Computed values

At the HSE06-D3(BJ)//r²SCAN+rVV10 level, the etch step (*Si)SiCl3 + Cl(g) → *Si• + SiCl4(g) (Cl• breaking the last Si-Si back bond; once the site has reacted with 2 HCl) on Si(111), with one H on each top Si atom (1.15 nm² cell) (remark: not checked against measurements; the path was followed in a higher electronic state) shows an energy to desorb the gaseous product of 0.48 eV. At the r²SCAN+rVV10 level, the etch step *Hf + *OH + HF(g) → *Hf-F + H2O(g) (HF turning OH into H2O) on OH-covered m-HfO2(001) with 7.6 nm⁻² bridge-bonded OH (1.06 nm² supercell) (remark: not checked against measurements; a better way to the gas may need less) shows an energy to desorb the gaseous product of 0.67 eV. At the rev-vdW-DF2//r²SCAN+rVV10 level, the etch step (*O)2Si(CH3)2 + HF(g) + H2O(g) → (*O)SiF(CH3)2 + *OH + H2O(g) (HF breaking the Si-O back bond, with H2O as the proton's relay) on amorphous SiO2 with 4.1 Si-CH3 per nm² (at the Si that starts bonded to O at 1.64, O at 1.65, C at 1.84 and C at 1.85 Å, whose 1.65 Å bond breaks, 1.45 nm² cell) (remark: not checked against measurements; a better way to the gas may need less; may include the release of crowding strain; one patch of a glass that a learned potential made; one site of one small amorphous model) shows an E_des of the gaseous product of 0.14 eV. At the RPBE//r²SCAN+rVV10 level, the etch step *NH2 + *NH → *N + NH3(g) (NH3 forming from NH2 and a neighbouring NH; once the site has reacted with 3 HCl) on clean GaN(10-10) surface (cell area 0.99 nm²) (remark: not checked against measurements; a better way to the gas may need less) shows an E_des of the gaseous product of 0.55 eV. At the r²SCAN+rVV10 level, the reaction GeH4(g) + Cl* → GeH3* + HCl(g) (exchange with a surface group; the two bonds swap partners) at a surface Ge atom next to Ge on chlorine-terminated Si(001)-2×1 surface (2.36 nm² supercell) (remark: not checked against measurements; includes a rearrangement after desorption) shows a desorption energy of the volatile product of -0.13 eV. According to r²SCAN+rVV10, the etch step (*N)2(*NH)Si(NH2) + H2O(g) → (*N)2(*NH)Si(OH) + NH3(g) (H2O replacing NH2) on amorphous Si3N4 with 4.3 NH2 and 4.3 NH per nm² (at the Si that starts bonded to N at 1.71, N at 1.71, N at 1.81 and N at 1.85 Å, whose 1.71 Å bond breaks, 1.16 nm² cell) (remark: not checked against measurements; a better way to the gas may need less; its edge-sharing tetrahedra may be unusually reactive; one patch of a glass that a learned potential made; one site of one small amorphous model; other bonds change too; the surface is metastable, as it has a lower form) has an E_des of the gaseous product of 0.55 eV. According to RPBE//r²SCAN+rVV10, the etch step *RuF3 + *F → RuF4(g) (the Ru is an adatom, and takes F from the terrace) on Ru(0001) with its terrace covered by 4.0 F per nm² (1.01 nm² supercell) (remark: not checked against measurements; a structure isn't fully relaxed; the open-shell product is less sure) has an energy to desorb the gaseous product of 2.30 eV and an E_des (from the most stable adsorbed form found) of 2.21 eV. According to RPBE//r²SCAN+rVV10, the etch step *Nb + *Br → NbBr(g) (the Nb is an adatom, and takes Br from the terrace) on Nb(110) with its terrace covered by 0.8 Br per nm² (1.23 nm² supercell) (remark: not checked against measurements; its electronic state is in doubt; the open-shell product is less sure) has an energy to desorb the gaseous product of 4.74 eV. At the r²SCAN+rVV10 level, the reaction O-H* + (O)2MoCl3* → (O)3MoCl2* + HCl (later ligand exchange; following O-H* + MoCl5 → O-MoCl4* + HCl and then O-H* + O-MoCl4* → (O)2MoCl3* + HCl; the grafted Mo is bonded to two O and one OH of the surface) on hydroxylated α-Al2O3(0001), with 15.3 bridging OH per nm² (1.37 nm² cell) (remark: not checked against measurements) shows a desorption energy of the volatile product of 0.48 eV. According to r²SCAN+rVV10, the ligand transfer F* + Hhfac → hfac* + HF, which hands hfac to a top La atom (originally bonded to 9 F) on (0001) surface of LaF3 (1.33 nm² supercell) (remark: not checked against measurements; includes a rearrangement after desorption) has an energy to desorb the gaseous product of 0.07 eV. According to RPBE//r²SCAN+rVV10, the etch step *MoOF2 + *F → MoOF3(g) (the Mo is an adatom, and takes F from the terrace) on Mo(110) with its terrace covered by 3.6 F per nm² (1.12 nm² supercell) (remark: not checked against measurements; a structure isn't fully relaxed; the open-shell product is less sure) has an energy to desorb the gaseous product of 2.40 eV. At the RPBE//r²SCAN+rVV10 level, the etch step *Ta + *OH + HF(g) → *Ta-F + H2O(g) (HF turning OH into H2O) on amorphous Ta2O5 with 4.7 OH per nm² (at a site with one Ta that starts bonded to O at 1.88, O at 1.93, O at 1.98, O at 2.01, O at 2.02 and O at 2.14 Å, 1.27 nm² cell) (remark: not checked against measurements; a better way to the gas may need less; one patch of a glass that a learned potential made; the surface is metastable, as it has a lower form) shows an E_des of the gaseous product of 0.56 eV.